Calculations on Zr4NiGe (I422) with DFT-PBEsol yield an incompressibility of 125 GPa. Calculations on TlHo2(AsO4)3 (Fddd) with r2SCAN+rVV10 yield an incompressibility of 145 GPa.